Calculated properties

With r2SCAN meta-GGA, we obtain for scandium-site molybdenum (MoSc) in cubic scandium oxide (on the 8a site with 6 O neighbours at a mean 2.12 Å) a d_NN(Mo–O) at q = -2 of 2.18 Å and a Δr(Mo) from the lattice site, q = -2 of 0.31 Å.
Calculations on the gas-phase reaction between SiCl(CH₃)₃ and GeH₂ yielding the insertion product CH₃Si(CH₃)₂GeH₂Cl with transition-state theory with Eckart tunneling on PW6B95-D3(BJ)//ωB97X-D3(BJ) (remark: the same calculation in ωB97M-V missed its lab check on rates; may be far slower at low pressure) yield a log10 k at 100 °C (high-pressure limit, k in cm³ molecule⁻¹ s⁻¹) of -16.3, a log10 k at 200 °C (high-pressure limit, k in cm³ molecule⁻¹ s⁻¹) of -15.9, a log10 k at 300 °C (high-pressure limit, k in cm³ molecule⁻¹ s⁻¹) of -15.6 and a log10 k at 400 °C (high-pressure limit, k in cm³ molecule⁻¹ s⁻¹) of -15.3.
With BEEF-vdW on rev-vdW-DF2 geometries, we obtain for an ordered monolayer of the sulfonic acid C4H10O3S (R-SO3H → RSO3* + H*, R = butyl, H* on a surface anion) on bare monoclinic ZrO2(001) (remark: not checked against measurements; the surface may rebuild to a lower form; a small difference, which magnifies errors; at one density or more, includes a rearrangement of the surface) a reaction energy ΔE_r per molecule inserted into the monolayer (from 2.48 to 3.73 molecules/nm², negative if downhill) of -2.0 eV.
Calculations on interstitial H in amorphous In2O3 (in cells of 150 atoms) (mean over samples) with r2SCAN + transition-state theory (remark: a learned potential made the glass; the activation energy is too high, to judge by measurements on In-Ga-Zn oxides) yield a trap-limited defect diffusivity at 100 °C as log10(D in cm²/s), E_F at the CBM, trapping in charge state -1 of -18.5, a trap-limited defect diffusivity at 200 °C as log10(D in cm²/s), E_F at the CBM, trapping in charge state -1 of -14.9, a trap-limited defect diffusivity at 300 °C as log10(D in cm²/s), E_F at the CBM, trapping in charge state -1 of -12.6 and a trap-limited defect diffusivity at 400 °C as log10(D in cm²/s), E_F at the CBM, trapping in charge state -1 of -11.0.
Calculations on an O atom (bonded to 3 In and 1 Zn; 2.95 Å from the defect) at interstitial H (charge -1; as a hydroxyl; nearest metals In at 2.5 Å, In at 2.6 Å, In at 2.8 Å, In at 2.9 Å and In at 3.3 Å) in a-In-Zn-O (cation ratio In:Zn = 1:2) with r2SCAN meta-GGA (remark: not checked against measurements; a learned potential made the glass; metals trap two of the electrons, and in HSE06 such forms are almost never as stable as charge +1; includes a lasting rearrangement of the glass; without the cell's charged background, about 0.2 eV higher per unit of positive charge; with the core hole its sign may differ) yield an O 1s BE shift (initial state only) vs. mean O BE of the defect-free film of 0.04 eV and an O 1s binding energy shift in the initial-state approximation, relative to the same atom without the defect of 0.04 eV.
Calculations on a Zn atom (bonded to 3 O; to 4 O without the defect; 2.73 Å from the defect) at interstitial H (charge -1; as a hydroxyl; nearest metals Zn at 2.5 Å, In at 2.7 Å, Zn at 2.7 Å, Zn at 2.8 Å and In at 3.1 Å) in a-InGaZnO (In:Ga:Zn = 2:1:3) with HSE06 on r2SCAN geometries (remark: such values missed their lab check; a learned potential made the glass; metals trap two of the electrons, and in HSE06 such forms are almost never as stable as charge +1; includes a lasting rearrangement of the glass) yield a ⁶⁷Zn C_Q of 51.0 MHz.
With optB88-vdW on rev-vdW-DF2 geometries, we obtain for an ordered monolayer of the phosphonic acid C10H6F17O3P (R-PO(OH)2 → RPO3H* + H*, R = 1H,1H,2H,2H-perfluorodecyl, H* on a surface anion) on bare tetragonal SrTiO3(001), TiO2-ended (1.65 molecules per nm², 1 per cell) (remark: this kind of calculation missed its lab check; such changes were mostly too negative) a vacuum level shift ΔE_vac on coating, excluding band bending of -0.60 eV.
Calculations on the reaction Ni(CO)4 → Ni(CO)3* + CO (neutral ligand's displacement) on β-Si3N4(0001) with 6.0 NH2 and 6.0 NH per nm² (1.50 nm² cell) with transition-state theory on r2SCAN+rVV10 (remark: not checked against measurements) yield a lg(k/s⁻¹), adsorbed state → TS, at 300 °C of 4.0 and a lg(k/s⁻¹), adsorbed state → TS, at 400 °C of 5.5.
Calculations on 3C-SiC (F-43m) with O on 1.56% of the Si sites (7.6×10²⁰ cm⁻³) (periodic array of neutral dopants, at the undoped r2SCAN lattice, site symmetry mm2, no spin-orbit coupling) with TASK on r2SCAN geometries (remark: not checked against measurements) yield a doped-to-undoped conduction band velocity ratio at the filling level for one electron per dopant, corrected for supercell band folding of 0.93, an unfolded conduction-band spectral weight at the Fermi level expected for one electron per dopant of 92 %, an O character of the conduction band at the Fermi level corresponding to one electron per dopant of 1.1 % and a projected weight of the undoped conduction band on the atom to be replaced, at the level one electron per dopant would reach of 1.1 %.
Calculations on the reaction Si-O + HBr → Si-Br + H-O of one molecule with one Si-O bond in La₂Si₂O₇ in the amorphous state (at one 1.66 Å bond picked for a low transition state, with the attacked Si bonded to 4 O, and the leaving O to 2 Si at an angle of 123° to the bond) with r2SCAN+rVV10 (remark: this method missed its lab check on reaction energies; a learned potential made the glass; other bonds change too; the search is unsure in glasses with a metal) yield an energy of the product minus that of the free molecule plus the empty glass of 0.32 eV.
Calculations on *MoO₂I → *MoO₂ + *I on Mo₅Si₃(110) (Si-terminated) with optB88-vdW//rev-vdW-DF2 (remark: the same calculation in rev-vdW-DF2 missed its lab check; an earlier saddle may be higher; no saddle, and the path may rise further) yield a barrier along the proposed path, relative to the adsorbed reactant of 0.28 eV.
Calculations on oxygen-site carbon (CO) in ferroelectric orthorhombic hafnium oxide (on the O site with 3 Hf neighbours at a mean 2.10 Å, net spin 0 μB at charge 0 and 1 μB at charge -1, in a metastable form at charge -1) with r2SCAN + one-dimensional multiphonon theory with HSE06 coupling (remark: a lower electronic state was found; one vibration describes it poorly; from an extrapolated curve; such values missed their lab check badly, and real capture can be far faster) yield a direct non-radiative multiphonon capture cross-section for electrons at 300 K, defect initially in charge state 0 of 7.6e-15 cm².
Calculations on NF₃ on a (2×1)-O overlayer at threefold hollows on W(110), θ_O = 1/2 ML (coverage 0.88 per nm², reacted: split into N (on W) and 3 × F (on W), 3 F-N bonds opened) with vdW-DF2 (remark: not checked against measurements; other products may be lower) yield an energy change on reactive adsorption of the gas-phase molecule (negative if exothermic) of -9.88 eV.
With harmonic transition-state theory on r2SCAN+rVV10//rev-vdW-DF2, we obtain for the reaction Hf(HN(CH3)2)(N(CH3)2)(NH2)(Cp)* → Hf(N(CH3)2)(NH2)(Cp)* + HN(CH3)2* on Hf/N-terminated HfN(100) (remark: the same calculation in rev-vdW-DF2 missed its lab check on barriers; the barrier may be far too high, as the path may not begin at the reactant's lowest pose; no saddle, as the path falls straight to the products) a log10(k_1/s⁻¹), forward step, T = 200 °C of 5.0, a log10(k_1/s⁻¹), forward step, T = 300 °C of 6.5, a log10(k_1/s⁻¹), forward step, T = 400 °C of 7.5 and a log10(k_rev/s⁻¹) at 300 °C, per site at unit coverages of 2.0.
With r2SCAN meta-GGA, we obtain for cubic indium arsenide (InAs) [F-43m] (under a constant hydrostatic pressure of 8 GPa, in tension along [100], other stresses relaxed, stress and strain counted from the hydrostatic state) (remark: past the first instability in r2SCAN) a tensile Cauchy stress σ at a strain of 32.5% of 17.1 GPa.
Calculations on the aqueous cleavage of the Si-C bond of SiF3-CH2SiH3 (a cluster model of SiC or SiCO) by F⁻ with NH4⁺ (3 further explicit waters, etchant at 1 mol/L, its parts already together, associative path) with r2SCAN-D4/SMD//B3LYP-D4 (remark: this method missed its lab check) yield a complexation free energy at 25 °C (reactant complex minus separated reactants) of 48.8 kJ/mol, a Gibbs energy of the first transition state relative to the separated reactants (Si-F forms and Si-O forms, 25 °C) of 74.0 kJ/mol, a relative Gibbs energy of the intermediate adduct (25 °C, separated reactants taken as zero) of 11.4 kJ/mol, a Gibbs energy of the Si–C cleavage/H-transfer transition state (TS2) at 25 °C measured from the reactants at infinite separation of 99.1 kJ/mol and a free energy of the product complex with respect to the isolated reactants at 25 °C of -102.9 kJ/mol.
Calculations on a recoiling Sb atom in cubic gallium antimonide (GaSb) [F-43m] (bonded to 4 Ga, 144-atom cell at 0 K, kicked along [0.17 -1 0.01], 48° from pointing at a bonded neighbour, on a line that passes 1.8 Å from the Ga atom 4.8 Å ahead, one trajectory after a recoil of 15.7 eV) with RPBE on r2SCAN geometries (remark: not checked against measurements) yield a highest potential energy of any trajectory frame, referenced to the ideal crystal of 11.40 eV.
With RPBE//rev-vdW-DF2, we obtain for the reaction N2H4* → 2 NH2* on Mo(110) precovered with 2.3 acac per nm² (1.75 nm² cell, acac: acetylacetonate) (remark: the layer has a lower arrangement that the search missed; any barrier to entering the layer is left out) an E_TS − E(gas-phase reactant) of -0.16 eV.
With HSE06 hybrid DFT, we obtain for sulfur-site germanium (GeS) in cubic Zn₄SeS₃ [P-43m] (an ordered alloy, with the pure elements as reservoirs) (remark: not checked against measurements) a defect formation energy at mid-gap of 4.43 eV, an energetically most favorable charge state, Fermi level halfway between VBM and CBM of 0.00 e, an energy of formation for net charge +4 with the electron chemical potential at the VBM of 1.83 eV, an energy of formation for net charge +1 with the electron chemical potential at the VBM of 3.54 eV, an energy of formation for net charge 0 with the electron chemical potential at the VBM of 4.43 eV and an energy of formation for net charge -1 with the electron chemical potential at the VBM of 6.31 eV.
With ωB97M-V/SMD//B3LYP-D4, we obtain for the aqueous oxidation of the Si-Sn bond of SiF3-SnH3 (a cluster model of SiGeSn) by HO2⁻ (3 further explicit waters, etchant at 1 mol/L, multistep oxidation) (remark: this method missed its lab check) a decadic logarithm of the Eyring–Polanyi rate per bond in s⁻¹ at 25 °C with etchant at 1 mol dm⁻³ of 5.6.
Calculations on thermal ALD of Al₃Sc on Al/Sc-terminated Al₃Sc(111) using ScCl₃ and then Al(C₂H₅)₃ (doses: 10 Pa for 2 s then 100 Pa for 10 s, with 5 s purges) with a mean-field microkinetic model on r2SCAN+rVV10//rev-vdW-DF2 (worse than guessing on published processes) (remark: this model missed its lab check; no growth of Al3Sc, with solid C favoured; that may be false, as this functional puts deposition too far uphill) yield a net growth per cycle (GPC) of Al at 200 °C of 0.00 atoms/nm² and a net growth per cycle (GPC) of Sc at 200 °C of 0.00 atoms/nm².
With r2SCAN meta-GGA, we obtain for 4H-SiC (P63mc) with a substitutional Se concentration of 1.3×10²¹/cm³ (2.78% of Si lattice sites) (periodic array of neutral dopants, site beside 4 C (quasi-cubic), at the undoped r2SCAN lattice, second-lowest competing form, moved to the site beside 4 C (hexagonal), site symmetry 3m) (remark: not checked against measurements) an energy above the most stable configuration (3m site symmetry) of 0.20 eV, a mean Se nearest-neighbour bond length of 2.091 Å, a minimum nearest-neighbor bond length d_min of Se of 1.950 Å, a longest Se nearest-neighbor bond length of 2.516 Å and a shift of Se away from its nominal lattice site of 0.55 Å.
With r2SCAN on r2SCAN+rVV10 geometries, we obtain for an N atom (in C8H25N4Zr; bonded to H, 2 C and Zr) of reacted Zr(NMe2)4 (turned into C8H25N4Zr (with H from the slab, on O)) on Si₀.₅Ge₀.₅(100) with OH and H coadsorbed at the Si and Ge sites, respectively, of every dimer, on alternate sides of the row (coverage 0.82 per nm²) (remark: one random arrangement of the alloy; other products may be lower) a ground-state q_Bader(N) of -1.21 e, a Bader charge on core-ionised N, counting the hole's positive charge of -1.22 e and an adsorbate Bader electron gain in the core-hole state (overstates charge transfer) of 0.09.
With r2SCAN+rVV10//rev-vdW-DF2, we obtain for the reaction Cu(hfac)(cod)* → Cu(cyclo[CH2CH2CHCHCH2CHCHCH])(hfac)* + H* on Al-terminated θ-CuAl2(001) precovered with 13.7 H per nm² (1.83 nm² cell, cod: 1,5-cyclooctadiene, hfac: hexafluoroacetylacetonate) (remark: the same calculation in rev-vdW-DF2 missed its lab check on clean surfaces' barriers; the surface itself rearranges; the layer rearranges into a higher form than its reference, and a lower one may exist; may include a further rebuilding of the surface; it binds differently on the clean surface) an E_TS(covered) − E_TS(clean), both relative to the gas phase of 0.39 eV.